First-principles data

* TaSi2 (tantalum disilicide) (P3_112), neutral H interstitial defect, 27 atoms per supercell: DFT (PBE) largest displacement of a host atom 0.143 angstrom
* W2CSi (P63/mmc), neutral C interstitial, 32-atom cell: DFT (PBE) largest displacement of a host atom 0.155 angstrom
* MgZnO2 (Pmc21), neutral H interstitial, 32-atom cell: DFT (PBE) largest displacement of a host atom 0.745 angstrom
* hexagonal ReB2 (P63/mmc), neutral H interstitial, 24-atom cell: DFT (PBEsol) largest displacement of a host atom 0.034 angstrom